alpha-gallium(III) nitride, substitutional tungsten impurity at the gallium site, charge +1, 2 unpaired electrons, no free-carrier scattering, averaged over directions by r2SCAN + T-matrix and Boltzmann transport (remark: this method missed its lab check on dopants that give free carriers; the defect's scattering is probably a little low; leaves out scattering by the defect's spin or reorientation) → lattice thermal conductivity at 300 K (1e17 defects/cm³) 239 W/(m K), lattice thermal conductivity at 300 K (1e18 defects/cm³) 231 W/(m K), lattice thermal conductivity at 300 K (1e19 defects/cm³) 188 W/(m K), lattice thermal conductivity at 300 K (1e20 defects/cm³) 95.1 W/(m K), lattice thermal conductivity at 300 K (1e21 defects/cm³) 30.4 W/(m K)
encounter complex in the gas-phase protolytic reaction of Ti(CH3O)3Br with CH3OH yielding Ti(CH3O)4 and HBr, singlet by ωB97X-D3(BJ) → entropy at 298 K and 1 bar relative to the separated reactants -165.5 J/(mol K), total Hirshfeld charge on the first reactant's atoms -0.20 e